Compound & Space group & Case & Functional & Remark & Result & measured \\
\hline
chalcopyrite ZnSiAs$_{2}$ & - & gap: HSE06, wavelength: 589, thickness: 500 & r²SCAN with independent particles and HSE06's gap, where absorption reaches 1 per μm & 0.58 eV above the gap & optical absorption edge taken at α = 1 μm⁻¹ 2.31 eV & - \\
Ca2AgCoN2 & Pmmm & - & DFT-r2SCAN & - & mass per unit volume 4.72 g/cm³; energy above the lowest-energy combination of other phases 130 meV per atom; E$_{coh}$ per atom 4.11 eV atom⁻¹ & - \\
Ti$_{6}$ON$_{2}$ & No. 162 & spin-orbit: if heavy & DFT-r2SCAN & - & electrical resistivity due to phonon scattering at 300 K in the direction of highest conductivity (r²SCAN plus any spin-orbit coupling correction) 97.11 μΩ-cm; resistivity anisotropy ρ$_{max}$/ρ$_{min}$ (r2SCAN, with any spin-orbit correction) 1.00; phonon-limited electrical resistivity at 77 K from the Ziman formula 7.72 μΩ-cm; phonon-limited TCR at 300 K (r2SCAN, including any SOC correction) 0.424 % per K; Drude relaxation time at 300 K (r2SCAN, with any spin-orbit correction) 6.9 fs; r2SCAN plasma energy including any spin-orbit correction 2.71 eV & - \\
hP16-WB$_{3}$ & - & start: r²SCAN & G0W0 from r²SCAN & - & G0W0 electron lifetime at 2 eV 11.5 fs; electron inelastic mean free path λ at 2 eV in the G0W0 approximation 3.6 nm; inelastic lifetime τ of 2 eV holes in the G0W0 approximation 20.7 fs; G0W0 hole inelastic mean free path at 2 eV 9.8 nm; electron inelastic mean free path λ at 5 eV in the G0W0 approximation 1.3 nm & - \\
Ga$_{4}$LaCa$_{2}$ & No. 71 & - & DFT-r2SCAN & - & electrical resistivity due to phonon scattering at 300 K in the direction of highest conductivity (r²SCAN plus any spin-orbit coupling correction) 37.60 μΩ-cm & - \\
LaCF & No. 12 & - & DFT-r2SCAN & - & B$_{0}$ 90 GPa & - \\
Ta$_{2}$GeC & No. 194 & (20$\bar{2}$1) surface plane & DFT-r2SCAN & - & surface energy γ 2.15 J/m² & - \\
RhGdTe & No. 216 & - & DFT-r2SCAN & - & mass per unit volume 9.19 g/cm³; energy above the lowest-energy combination of other phases -39 meV per atom; E$_{coh}$ per atom 5.12 eV atom⁻¹ & - \\
BaSnSb2 & I4/mcm & (211) surface & r²SCAN+rVV10 & - & surface energy γ 0.56 J/m² & - \\
antifluorite Mg2Ge & Fm-3m & - & DFT-r2SCAN & - & lattice thermal conductivity κ$_{a}$ at 300 K from r2SCAN BTE calculations 10.14 W/mK; κ$_{L}$ along b at 300 K (r2SCAN, phonon BTE) 10.14 W/mK; c-axis κ$_{lat}$ at 300 K from first-principles Boltzmann transport (r²SCAN) 10.14 W/mK; phonon mean free path at 50% cumulative lattice thermal conductivity at 300 K (BTE, r2SCAN) 14.6 nm; isotropic average of the lattice thermal conductivity tensor at 300 K without isotopic disorder (phonon Boltzmann equation, r2SCAN meta-GGA) 10.85 W/mK; τ$_{4ph}$⁻¹/τ$_{tot}$⁻¹ for heat-carrying modes (r2SCAN-BTE, T = 300 K) 8.0 % & thermal conductivity = 0.1 W/(cm K), or 10 W/(m K) (298 K, modulated Angström method), thermal conductivity = 13 W/(m K) (298 K, undoped) \\
InMg$_{2}$SbN$_{4}$ & No. 31 & - & DFT-HSE06 & - & total magnetic moment per atom 0.00 Bohr magnetons per atom & - \\
Cu6TaNbSe8 & P-4m2 & - & DFT-HSE06 & - & calculated band gap 2.25 eV & - \\
HfSn2O4 & P42/mbc & - & r²SCAN+rVV10 & - & energy separation to the next conduction band at the CBM 0.73 eV; minimum splitting between the top two valence bands near the VBM 0.00 eV; hole effective mass in the lightest direction 1.46 m_e; hole effective mass in the heaviest direction 2.97 m_e; magnitude of the exchange splitting of the valence band edge 0.00 eV; splitting between the top two valence bands at the VBM 0.24 eV & - \\
TbVO3 & Pnma & - & r²SCAN+U & - & mass per unit volume 7.58 g/cm³; energy above the lowest-energy combination of other phases -68 meV per atom & - \\
CuS$_{2}$Br$_{6}$ & No. 2 & - & rev-vdW-DF2 & - & mass per unit volume 4.13 g/cm³; energy above the lowest-energy combination of other phases 39 meV per atom; total density of states (TDOS) at E$_{F}$ 0.48 per eV per atom & - \\
AlCr$_{2}$C MAX phase & No. 194 & - & DFT-r2SCAN & - & heat of formation -0.13 eV atom⁻¹ & - \\